monoclinic Ga2MgSe2Te2 (C2, no. 5) by RS-DDH => calculated E_gap 2.38 eV
orthorhombic AlBN2 (Pmc2_1, no. 26) by DFT (PBEsol) => calculated E_gap 3.93 eV